Simulation summary

crystal & symmetry & system & functional & remark & surface formation energy [J m⁻²] \\
\hline
Be$_{3}$GePN$_{5}$ (201) & C2 & - & r2SCAN & - & 2.53 \\
Ni13Pd2 & P-1 & (11-1) surface & r2SCAN & - & 2.13 \\
NbO (310) & Pm-3m & - & r2SCAN & - & 2.04 \\
Ge2Si & P-42m & (001) surface & r2SCAN & may be polar & 1.17 \\
HfNi$_{2}$Pt (111) & P4/mmm & spin-unpolarized & r2SCAN & - & 2.06 \\
LiAl16Te8S16 & Cm & (11-1) surface & r2SCAN & perhaps lowered by a distortion & 0.52 \\
Ca$_{2}$IrO$_{4}$ (10-10) & P-62m & - & r2SCAN & - & 1.03 \\
Ti$_{4}$Os$_{5}$Ge (30-1) & P2$_{1}$/m & - & r2SCAN & - & 2.91 \\
Gd$_{3}$CuO$_{6}$ (1-10) & P-1 & - & r2SCAN & - & 0.90 \\
HgSn15S16 & Cmc21 & (021) surface & r2SCAN+rVV10 & - & 0.37 \\
HgAl2Se2 & P-6m2 & (0001) surface & r2SCAN+rVV10 & - & 0.15 \\
Na$_{5}$Bi$_{6}$Te$_{12}$ (0001) & P-3m1 & - & r2SCAN+rVV10 & - & 0.19 \\